crystal; space group; system; theory; result
MgCdSSe; R3m, No. 160; +1.5% strain applied along the [112̄0] axis; PET-OMat-S+D3(BJ) (machine-learned potential); "E_strained − E_unstrained 0.792 meV per atom; σ (uniaxial, tension positive) 0.643 GPa"
YSc6GaN8; C2/m; -; GGA-PBE; "calculated density 4.756 g/cm³; ⟨d_NN⟩ 2.200 Å; cell length a 10.20 Å; length of lattice vector b 4.582 Å; c-axis lattice parameter 8.993 Å; β (conventional cell) 116.2 degrees"
Ti₃AlC₂; P6₃/mmc, No. 194; -; r2SCAN+SOC; mean density of states in a window of roughly ±0.4 eV centred on E_F 0.298 states/eV per atom
α-Ga₄GeO₈; -; -; SevenNet-l3i5+D3(BJ) (machine-learned potential); enthalpy of formation -1.87 eV per atom
ordered RuGe₀.₅Si₀.₅; Pmc2₁, No. 26; -; GGA-PBEsol; enthalpy of formation -0.41 eV per atom
CaMg₂As₂; P3̄m1, No. 164; -; r²SCAN; K_0 55 GPa
Sn₂PtTe₆; P3̄m1, No. 164; -; GGA-PBE; calculated band gap 0.00 eV
LaTi₂S₄I; P4/mmm, No. 123; -; GGA-PBEsol; mean density of states in a window of roughly ±0.2 eV centred on E_F 0.567 states/eV per atom
ordered W₀.₅Mo₀.₅Ru₃; P6̄m2, No. 187; +2% strain applied along the [0001] axis; GGA-PBE; "cell length a 5.474 Å; c-axis lattice parameter 4.448 Å; calculated density 12.75 g/cm³; ⟨d_NN⟩ 2.728 Å; d_min(Mo–first shell) 2.728 Å; longest Mo–X distance (X = first-shell neighbor) 2.737 Å"
Pb₂HgSe₃; Immm, No. 71; -; DFT-LDA; wavenumber of the lowest-lying optical phonon at the Brillouin zone centre (negative if imaginary) 13.29 1/cm
RuCo₂Cu; Cm, No. 8; ε_biax = +1.5% in the (100) plane; GGA-PBEsol; "mean density of states in a window of roughly ±0.2 eV centred on E_F 1.301 states/eV per atom; mean Fermi velocity ⟨v_F⟩ 2.244 10⁵ m/s; spin polarisation in the vicinity of the Fermi level -31.34 %; maximum spin magnetic moment on a single atom 1.652 Bohr magnetons"
Ba₂Ni₅Ge₄; C2/m, No. 12; ε_biax = +1.6% in the (010) plane; GGA-PBEsol; "mean density of states in a window of roughly ±0.4 eV centred on E_F 0.598 states/eV per atom; E_strained − E_unstrained 4.418 meV per atom; direction-averaged in-plane stress σ_ip (positive for tension) 2.284 GPa"